| Compound | Symmetry | Theory | Result | observed |
|---|---|---|---|---|
| Ag5Mg3 | C222, No. 21 | PET-OMAD-S (machine-learned potential) | isotropic shear modulus μ (Hill approximation) 27.39 GPa; Hill Young's modulus EH 73.63 GPa; highest zone-center phonon frequency of the computed cell 281.7 cm⁻¹; Poisson's ratio νH in the Hill approximation 0.344; speed of sound (longitudinal, polycrystalline) 3.958 km s⁻¹; polycrystalline transverse sound velocity 1.930 km s⁻¹ | - |
| Cd2MgC3N6 | C2/m, No. 12 | PET-MAD-S 1.6 (machine-learned potential) | isotropic shear modulus μ (Hill approximation) 31.95 GPa; Hill Young's modulus EH 86.14 GPa; highest zone-center phonon frequency of the computed cell 2031 cm⁻¹; mixing energy relative to MgCN2 and CdCN2 in the R-3m structure 1.074 meV/atom; Poisson's ratio νH in the Hill approximation 0.348; speed of sound (longitudinal, polycrystalline) 5.767 km s⁻¹ | - |
| ordered AgAl0.25In0.75Te2 | C2, No. 5 | PET-OMat-S (machine-learned potential) | isotropic shear modulus μ (Hill approximation) 13.48 GPa; Hill Young's modulus EH 36.05 GPa; highest zone-center phonon frequency of the computed cell 282.6 cm⁻¹; mixing energy relative to AgInTe2 and AgAlTe2 in the I-42d structure 2.149 meV/atom; Poisson's ratio νH in the Hill approximation 0.337; speed of sound (longitudinal, polycrystalline) 3.146 km s⁻¹ | - |
| Al3Ga3InP7 | Cm, No. 8 | GFN1-xTB (tight binding) | isotropic shear modulus μ (Hill approximation) 35.91 GPa; Hill Young's modulus EH 92.15 GPa; Poisson's ratio νH in the Hill approximation 0.283; Vickers hardness HV from an empirical formula 5.423 GPa | - |
| BiSbSeTe2 | C2/m | PET-OMat-S+D3(BJ) (machine-learned potential) | isotropic shear modulus μ (Hill approximation) 17.87 GPa; Hill Young's modulus EH 45.82 GPa | - |
| PbGe5 | C2/m, No. 12 | PET-OMat-S (machine-learned potential) | isotropic shear modulus μ (Hill approximation) 26.43 GPa; Hill Young's modulus EH 66.64 GPa | - |
| ordered AgIn0.5Ga0.5Te2 | I-4, No. 82 | SevenNet-l3i5 (machine-learned potential) | isotropic shear modulus μ (Hill approximation) 12.26 GPa; Hill Young's modulus EH 33.06 GPa; mixing energy relative to AgInTe2 and AgGaTe2 in the I-42d structure 1.228 meV/atom; Poisson's ratio νH in the Hill approximation 0.348; speed of sound (longitudinal, polycrystalline) 3.053 km s⁻¹; polycrystalline transverse sound velocity 1.472 km s⁻¹ | - |
| TlNa3Te3 | Pm-3m, No. 221 | PBE | isotropic shear modulus μ (Hill approximation) 5.51 GPa; Hill Young's modulus EH 15.21 GPa; elastic stiffness constant C11 44.03 GPa; elastic stiffness constant C12 9.94 GPa; elastic stiffness constant C44 1.95 GPa; highest zone-center phonon frequency of the computed cell 156.9 cm⁻¹ | - |
| ordered Ge0.3Si0.7 | Imm2, No. 44 | r2SCAN | isotropic shear modulus μ (Hill approximation) 65.39 GPa; Hill Young's modulus EH 157.8 GPa | - |
| ordered Cd0.75Hg0.25Te0.5S0.5 | Cm, No. 8 | SevenNet-l3i5 (machine-learned potential) | isotropic shear modulus μ (Hill approximation) 12.02 GPa; Hill Young's modulus EH 32.75 GPa; highest zone-center phonon frequency of the computed cell 237.8 cm⁻¹; mixing energy relative to Cd3HgTe4 and Cd3HgS4 in the Cm structure 46.20 meV/atom; Poisson's ratio νH in the Hill approximation 0.362; speed of sound (longitudinal, polycrystalline) 3.124 km s⁻¹ | - |
| ordered InTe0.25Se0.25S0.5 | P3m1, No. 156 | PBE+D3(BJ) | isotropic shear modulus μ (Hill approximation) 15.27 GPa; Hill Young's modulus EH 38.62 GPa; elastic stiffness constant C11 63.12 GPa; elastic stiffness constant C12 21.08 GPa; elastic stiffness constant C13 13.90 GPa; elastic stiffness constant C33 34.58 GPa | - |
| γ-CuBr | F-43m | LDA | isotropic shear modulus μ (Hill approximation) 10.32 GPa; Hill Young's modulus EH 29.31 GPa; elastic stiffness constant C11 68.39 GPa; elastic stiffness constant C12 57.50 GPa; elastic stiffness constant C44 15.81 GPa; Poisson's ratio νH in the Hill approximation 0.420 | C11 43.5 GPa, C12 34.9 GPa, C44 14.7 GPa |
| ordered Al0.25In0.5Ga0.25P | Pm, No. 6 | PET-MAD-S 1.6 (machine-learned potential) | isotropic shear modulus μ (Hill approximation) 38.58 GPa; Hill Young's modulus EH 98.22 GPa; mixing energy relative to In3GaP4 and Al3GaP4 in the Pm structure 0.672 meV/atom; Poisson's ratio νH in the Hill approximation 0.273; Vickers hardness HV from an empirical formula 5.826 GPa; speed of sound (longitudinal, polycrystalline) 5.503 km s⁻¹ | - |
| Ba2SnO4 | Pbam | MACE-MPA-0 (machine-learned potential) | isotropic shear modulus μ (Hill approximation) 35.65 GPa; Hill Young's modulus EH 92.95 GPa; highest zone-center phonon frequency of the computed cell 528.9 cm⁻¹; Poisson's ratio νH in the Hill approximation 0.304; speed of sound (longitudinal, polycrystalline) 4.541 km s⁻¹; polycrystalline transverse sound velocity 2.411 km s⁻¹ | - |
| ZnMg2SiO5 | Cmme, No. 67 | SevenNet-l3i5 (machine-learned potential) | isotropic shear modulus μ (Hill approximation) 63.58 GPa; Hill Young's modulus EH 166.1 GPa; highest zone-center phonon frequency of the computed cell 971.8 cm⁻¹; Poisson's ratio νH in the Hill approximation 0.306; speed of sound (longitudinal, polycrystalline) 7.753 km s⁻¹; polycrystalline transverse sound velocity 4.100 km s⁻¹ | - |
| Al4Sc2LuLaO12 | C2/m, No. 12 | MACE-MPA-0 (machine-learned potential) | isotropic shear modulus μ (Hill approximation) 82.01 GPa; Hill Young's modulus EH 211.3 GPa; highest zone-center phonon frequency of the computed cell 785.3 cm⁻¹; mixing energy relative to LaScAl2O6 and LuScAl2O6 in the P-3m1 structure -6.157 meV/atom; Poisson's ratio νH in the Hill approximation 0.288; speed of sound (longitudinal, polycrystalline) 7.348 km s⁻¹ | - |